r2SCAN meta-GGA gives the Ga(Mo) defect (next to 3 Se and 3 Te) in a sheet of MoSe₃TaTe (site fraction 1/6) an a of 3.468 Å, a unit-cell parameter b of 11.96 Å, a thickness between the outermost atoms of 4.441 Å and a relative variation of the area per atom of 1.037 %.
r2SCAN meta-GGA predicts that Ir₅Rh₃ (Cmmm) has an a of 7.653 Å, a unit-cell parameter b of 7.664 Å and a c-axis lattice parameter of 3.822 Å.
DFT (PBEsol) gives LiTaO₃ (lithium metatantalate) (Cmcm) an a of 6.589 Å, a unit-cell parameter b of 7.526 Å and a c-axis lattice parameter of 5.635 Å.
DFT (PBEsol) predicts that the Sb(Te) defect in MnTe (manganese(II) telluride) (I4̄m2) (site fraction 1/16) has an a of 4.351 Å, a c-axis lattice parameter of 6.072 Å, an average bond length at the dopant site (4 nearest neighbors) of 2.641 Å and a relative variation of the volume per atom of -0.552 %.
DFT (PBEsol) gives Fe₃Mn₃Ni₂Pt₂ (P4mm) an a of 2.717 Å and a c-axis lattice parameter of 16.57 Å.
HSE06 hybrid DFT predicts that the As(Bi) defect in BiClO₂Pb (P2₁/m) (site fraction 1/8) has an a of 5.627 Å, a unit-cell parameter b of 5.539 Å, a c-axis lattice parameter of 6.917 Å, an average bond length at the dopant site (4 nearest neighbors) of 1.938 Å and a relative variation of the volume per atom of -0.833 %.
r2SCAN meta-GGA predicts that Ta2Nb5 (I4/mmm) has an a of 3.303 Å, a c-axis lattice parameter of 23.13 Å, a mass per unit volume of 10.87 g/cm3, a mean NN distance of 2.858 Å and a closest atom–atom distance of 2.855 Å.
r2SCAN meta-GGA gives Si substituting for Ge in Ca3IrIn3Ge2 (P31m) (1 in 6) an a of 7.322 Å, a c-axis lattice parameter of 4.399 Å, an average bond length at the dopant site (9 nearest neighbors) of 3.012 Å and a relative variation of the volume per atom of -0.289 %.
r2SCAN meta-GGA predicts that the Ge(C) defect (next to 3 Nb and 3 V) in C₃Nb₄TaV (P3m1) (site fraction 1/12) has an a of 3.136 Å, a c-axis lattice parameter of 14.76 Å and a relative variation of the volume per atom of 3.129 %.
HSE06 hybrid DFT gives the Te(Se) defect in Ag₂BeSe₄Si (I4̄) (site fraction 1/16) an a of 5.934 Å, a c-axis lattice parameter of 10.35 Å, an average bond length at the dopant site (4 nearest neighbors) of 2.604 Å and a relative variation of the volume per atom of 1.484 %.
r2SCAN meta-GGA gives the Ag(Cu) defect in CuRh₃ (I4/mmm) (with 10% silver) an a of 3.761 Å, a c-axis lattice parameter of 15.17 Å, an average bond length at the dopant site (12 nearest neighbors) of 2.717 Å and a relative variation of the volume per atom of 0.956 %.
r2SCAN+D3(BJ) predicts that F₆MgMo (C2/m) has an a of 5.008 Å, a unit-cell parameter b of 8.227 Å and a c-axis lattice parameter of 5.009 Å.
r2SCAN meta-GGA predicts that the S(O) defect (next to 4 Y) in MoO₁₂Y₆ (R3̄) (site fraction 1/36) has an a of 9.820 Å, a c-axis lattice parameter of 9.347 Å, an average bond length at the dopant site (4 nearest neighbors) of 2.558 Å and a relative variation of the volume per atom of 2.082 %.
r2SCAN meta-GGA gives the Sn(Ge) defect (site 1 of 2) in CGe₃Si₄ (P4̄m2) (site fraction 1/12) an a of 3.720 Å, a c-axis lattice parameter of 10.65 Å, an average bond length at the dopant site (4 nearest neighbors) of 2.480 Å and a relative variation of the volume per atom of 1.739 %.
r2SCAN meta-GGA predicts that Mo substituting for Ti in TiMn2Pt (P4/mmm) (1 in 8) has an a of 3.876 Å, a c-axis lattice parameter of 3.915 Å, an average bond length at the dopant site (12 nearest neighbors) of 2.745 Å and a relative variation of the volume per atom of -0.336 %.
r2SCAN meta-GGA gives ScSe₂Y (Cm) an a of 6.714 Å, a unit-cell parameter b of 3.876 Å, a c-axis lattice parameter of 7.209 Å, a mass per unit volume of 5.434 g/cm3, a mean NN distance of 2.750 Å and a mean Sc–neighbor distance (6 nearest neighbors) of 2.738 Å.